Calculated properties

1. hexagonal La(0001)/trigonal MgBr2(0001) interface: r²SCAN+rVV10 closest atomic contact across the interface 3.52 Å, interface dipole 0.93 eV
2. P63/mmc VP(10-10) on P63/mmc MoTe2(0001): r²SCAN+rVV10 closest atomic contact across the interface 3.20 Å, interface dipole 0.34 eV
3. cubic ScPt(110)/orthorhombic BaTiO3(010) interface: r²SCAN+rVV10 closest atomic contact across the interface 1.93 Å, interface dipole 0.08 eV
4. P42/nmc ZrO2(001) on P41212 SiO2(001): r²SCAN+rVV10 closest atomic contact across the interface 1.64 Å, interface dipole -1.55 eV
5. orthorhombic Y3Ge4(001)/cubic Ge(111) interface: r²SCAN+rVV10 closest atomic contact across the interface 2.56 Å, interface dipole -1.71 eV
6. orthorhombic TiGe2(001)/zinc-blende ZnTe(110) interface: r²SCAN+rVV10 closest atomic contact across the interface 2.47 Å, interface dipole -0.03 eV
7. fcc Pt(111)/SiO2(101) (I-42d) interface: r²SCAN+rVV10 closest atomic contact across the interface 2.12 Å
8. orthorhombic V2B3(010)/hexagonal AlN(10-10) interface: r²SCAN+rVV10 closest atomic contact across the interface 2.03 Å, interface dipole 0.11 eV
9. Cmcm YSi(010) on P4/mmm Ca3BN3(100): r²SCAN+rVV10 closest atomic contact across the interface 2.18 Å, interface dipole 1.16 eV
10. bcc Mo(110)/trigonal CaSb2O6(11-20) interface: r²SCAN+rVV10 closest atomic contact across the interface 2.02 Å, interface dipole -0.17 eV
11. cubic SrTl(100)/orthorhombic In4Te3(100) interface: r²SCAN+rVV10 closest atomic contact across the interface 3.19 Å, interface dipole -1.88 eV
12. cubic YPd3(110)/hexagonal InN(11-20) interface: r²SCAN+rVV10 closest atomic contact across the interface 2.09 Å, interface dipole -0.31 eV
13. D022 NbGa3(001)/α-Bi2Ti4O11(100) interface: r²SCAN+rVV10 closest atomic contact across the interface 2.18 Å, interface dipole 0.54 eV
14. P213 RhSi(110) on Pnma MoO3(100): r²SCAN+rVV10 closest atomic contact across the interface 1.59 Å, interface dipole -1.46 eV
15. P-6m2 TaN(11-20) on Pca21 HfO2(210): r²SCAN+rVV10 closest atomic contact across the interface 1.98 Å, interface dipole 1.55 eV
16. cubic AuZn(100)/β-SiB3(100) interface: r²SCAN+rVV10 closest atomic contact across the interface 2.07 Å, interface dipole -1.52 eV